formula, system, method, remark, core-level O 1s binding-energy shift (relative to its element's mean in the defect-free film) [eV]
non-crystalline In-Zn oxide of metal composition In:Zn = 1:1, "O atom (of a hydroxyl; neighbours In at 2.17 Å (which has 5 O), Zn at 2.18 Å (5 O), In at 2.36 Å (5 O); H at 0.985 Å; 0.98 Å from the defect) at interstitial H (charge -1; as a hydroxyl; nearest metals Zn at 2.5 Å, Zn at 2.5 Å, In at 2.6 Å, In at 2.9 Å and In at 3.1 Å)", LAK ΔSCF on r2SCAN geometries, "a learned potential made the glass; it may ionize in a larger cell; metals trap two of the electrons, and in HSE06 such forms are almost never as stable as charge +1; includes a lasting rearrangement of the glass; without the cell's charged background, about 0.2 eV higher per unit of positive charge", 1.69
non-crystalline In2O3, "O atom (of a hydroxyl; neighbours In at 2.28 Å (which has 7 O), In at 2.35 Å (6 O), In at 2.58 Å (4 O); H at 0.967 Å; 0.97 Å from the defect) at interstitial H (charge -1; as a hydroxyl; nearest metals In at 2.6 Å, In at 2.7 Å, In at 2.7 Å, In at 2.9 Å and In at 2.9 Å)", r2SCAN ΔSCF, "a learned potential made the glass; metals trap two of the electrons, and in HSE06 such forms are almost never as stable as charge +1; includes a lasting rearrangement of the glass; without the cell's charged background, about 0.2 eV higher per unit of positive charge", 0.79